DFT results

1. ScGaAl2O6 (R3): SevenNet-l3i5 (machine-learned potential) bulk modulus 199 GPa
2. potassium hexafluororhodate(IV) (P-3m1), (10-10) slab, 9.9 Å film: PBEsol net moment 0.11 μB per atom
3. stishovite (SiO2) (P42/mnm), (110) surface, 5.9 Å film: HSE06@PBE ionization potential 9.47 eV [measured: SiO2 (amorphous): ionisation energy 9.4 eV]
4. ScAlInGaO6 (R3): PBE volume 11.0 Å³ per atom
5. NaTa2O6 (Fd-3m): MACE-MPA-0 (machine-learned potential) volume 16.7 Å³ per atom
6. TaNbS2F4 (P4/mmm), neutral V_Nb, 32-atom cell: PBEsol mean outward shift of the defect site's first shell of neighbours 0.154 Å, largest shift of a host atom 0.183 Å
7. GaAlO3 (R-3), (11-20) slab, 9.8 Å film: PW91 (remark: doubtful: it includes the strain energy of another functional's geometry) surface energy 1.78 J/m²
8. In2Al2AsSb3 (Pm): PET-OMAD-S (machine-learned potential) energy of formation -0.11 eV per atom
9. GaAlNP (P3m1), (11-20) slab, 6.9 Å film: r²SCAN electron affinity 3.48 eV
10. HfSSe (C2/m), 2D sheet, 2 layers: r²SCAN+D3(BJ) cleavage energy 0.33 J/m²
11. PdSeS (P2_1/c): PBEsol lowest optical phonon at the zone centre (negative if imaginary) 31.65 cm⁻¹
12. 1T-RhTe2 (P-3m1): LDA calculated band gap 0.00 eV [measured: RhTe2 (pyrite type, Pa-3): band gap 0 eV (a metal, no gap)]
13. cubic perovskite BaMoO3: rSCAN density of states within about 0.4 eV of the Fermi level 0.389 states/eV per atom
14. beta-diniobium nitride, (11-20) slab, 10.5 Å film: LDA mean distance to the nearest neighbour 2.098 Å, distance between the film's outermost nuclei 9.143 Å, shortest distance between two atoms 2.055 Å
15. Nb5Se2S2 (C2/m), (001) slab, 6.9 Å film: PBEsol surface energy 0.93 J/m²
16. Mg3La (Fm-3m), (110) slab, 10.5 Å film: PBE (remark: doubtful: it includes the strain energy of another functional's geometry) surface energy 0.82 J/m²
17. Na6SbBi (P-6m2), (11-20) slab, 13.4 Å film: vdW-DF-cx ionization potential 3.61 eV
18. Li2TaNbO6 (R-3): PBE energy of formation -2.65 eV per atom
19. Ni2TiSnO6 (R3): PBEsol energy of formation -1.69 eV per atom
20. hcp germanium (P6_3/mmc), (0001) slab, 10.0 Å film: PBEsol work function 4.39 eV [measured: Ge (Fd-3m): work function 4.73 eV (photoelectric)]
21. RhPt (R-3m), (11-20) surface, 8.2 Å film: PBEsol surface energy 2.51 J/m²
22. CdHgSTe (Pmm2): PBE lattice constant a 4.450 Å, lattice constant b 4.473 Å, lattice constant c 6.302 Å
23. TeSO6 (R-3), neutral S vacancy, 32-atom cell, from the pure elements: PBEsol defect formation energy 10.65 eV
24. ZnAg3 (Imm2): PBEsol mean distance from Ag to its 12 nearest neighbours 2.832 Å